Simulation summary

Si(111), with one H on each top Si atom, then modified (H replaced by F: 0.9 per nm²), recoil ejection of SiF from the surface, kick along the outward normal to the group SiF as a whole, which has 3 Si-Si bonds to the surface and whose Si lies 1.63 Å below the highest atom, 1.15 nm² cell at 0 K, one trajectory after a recoil of 8.119 eV
functional: r2SCAN molecular dynamics
peak restoring force F_max on SiF: 4.91 eV/Å
vertical displacement of SiF at maximum force: 1.02 Å
polar emission angle of SiF on clearing the surface: 1 deg
lateral kinetic energy of SiF as it clears the surface: 0.00 eV
kinetic part of the SiF rovibrational energy at escape: 0.06 eV
slab kinetic energy as SiF clears the surface: 0.87 eV